1. Na2MgNb4O8 (P2/m): HSE06 hybrid DFT theoretical minimum direct band gap 2.31 eV, theoretical band gap including spin-orbit coupling 2.17 eV
2. Ba2LuZrHO5 (Pmma): r2SCAN meta-GGA magnetic moment 0.00 Bohr magnetons per atom
3. GdAgHg7Cd3Te4Se8 (P1), (110) surface: r2SCAN+rVV10 surface energy per unit area 0.29 J m-2
4. CdIn4P4S (R3m): HSE06+D3 theoretical energy band gap 1.44 eV
5. monoclinic ZrMo$_{2}$O$_{8}$ (C2, No. 5): r2SCAN+rVV10 magnetic moment 0.00 Bohr magnetons per atom
6. H-phase Ti$_{2}$CS: r2SCAN meta-GGA modulus of rigidity 141 GPa, elastic modulus (E) 339 GPa; vs measured: shear modulus = 128 GPa (hexagonal MAX phase, polycrystal, 298 K, sound velocities), Young's modulus = 290 GPa (211 MAX phase)
7. ZnIn2GeN4 (I-42m): HSE06 hybrid DFT theoretical minimum direct band gap 1.57 eV, theoretical band gap including spin-orbit coupling 1.56 eV
8. monoclinic Mo$_{2}$Te$_{3}$ (C2/m, No. 12): rev-vdW-DF2 cell volume per atom 24.8 Å^3/atom
9. MgCdSi2P4 (Pc), Ag on Mg's site: r2SCAN+rVV10, against HSE06's band edges ionisation energy of the Ag acceptor (E$_{A}$ − E$_{VBM}$) 0.58 eV, distance of the deepest charge transition level from the closer band edge 0.58 eV
10. hexagonal Nb$_{5}$N$_{6}$ (P6$_{3}$/mcm, No. 193), (11-23) face: r2SCAN meta-GGA surface energy per unit area 2.14 J m-2
11. trigonal NiCuGa$_{3}$ (P3m1, No. 156): r2SCAN meta-GGA cell volume per atom 14.1 Å^3/atom
12. cubic FeIr$_{2}$Be (Fm-3m, No. 225): r2SCAN meta-GGA density 15.19 g cm⁻³, formation energy with respect to competing phases 22 meV atom⁻¹, cohesive energy 6.05 eV/atom, D(E$_{F}$) 0.35 per eV per atom
13. orthorhombic MgBeGa (Pnma, No. 62): r2SCAN meta-GGA density 3.83 g cm⁻³, formation energy with respect to competing phases 123 meV atom⁻¹, cohesive energy 2.78 eV/atom, D(E$_{F}$) 0.19 per eV per atom
14. trigonal Cd$_{3}$Sn$_{2}$TeI$_{4}$Br$_{4}$ (P-3m1, No. 164): G0W0 with spin-orbit coupling theoretical energy band gap 1.26 eV
15. monoclinic Ba$_{2}$IrO$_{4}$ (C2, No. 5), (111) face: r2SCAN meta-GGA (remark: may be polar) surface energy per unit area 0.70 J m-2
16. monoclinic Na$_{2}$Zr$_{7}$N$_{10}$ (C2/m, No. 12): r2SCAN meta-GGA cell volume per atom 13.5 Å^3/atom